Computed values

[LDA (Quantum ESPRESSO, on a learned potential's structure)] Σ9(221) copper bicrystal with a substitutional sulfur impurity at the small-volume boundary site: segregation energy per point defect = -0.531 eV
[PET-MAD (a learned potential)] a Σ3(111) grain boundary in Mo with C in hole 3, in a 2-fold cell: segregation energy per point defect = -0.588 eV, grain boundary energy (GBE) = 1.52 J/m2, excess volume V_ex = 0.375 angstrom
[r2SCAN (our DFT code, relaxing)] (20-21) ruthenium grain boundary with the atom at the spacious site removed: segregation energy per point defect = -0.638 eV, grain boundary energy (GBE) = 2.51 J/m2, excess volume V_ex = 0.653 angstrom, specific grain boundary resistance = 0.8106 fΩ m²
[PET-MAD (a learned potential)] 2-fold supercell of the (10-12) ruthenium grain boundary with sulfur occupying interstice 2: segregation energy per point defect = -0.688 eV, grain boundary energy (GBE) = 0.417 J/m2, excess volume V_ex = 0.454 angstrom
[PET-MAD (a learned potential)] Mo Σ11(332) GB with S substituted at both its most open and its most compressed site: segregation energy per point defect = -1.56 eV, excess volume V_ex = 1.40 angstrom
[r2SCAN (VASP, on a learned potential's structure, mesh ang: 32)] C-doped Ru (10-13) GB (interstitial site 1): segregation energy per point defect = -1.14 eV
[r²SCAN] Σ5(210) copper grain boundary with carbon occupying interstitial position 2: segregation energy per point defect = -0.928 eV, grain boundary energy (GBE) = -0.0338 J/m2, excess volume V_ex = 0.698 angstrom, specific grain boundary resistance = 0.975 fΩ m²
[PET-MAD (a learned potential, grain ang: 12.5, relaxed ang: 9)] (100) twist grain boundary (Σ = 5) in copper with one vacancy each on the large-volume and small-volume sites: segregation energy per point defect = -0.358 eV, grain boundary energy (GBE) = 1.66 J/m2, excess volume V_ex = 0.761 angstrom
[PET-MAD (a learned potential)] a Σ5(310) grain boundary in Mo with O in hole 1 and C in hole 3 and O for its tight atom: segregation energy per point defect = -2.15 eV, excess volume V_ex = 1.29 angstrom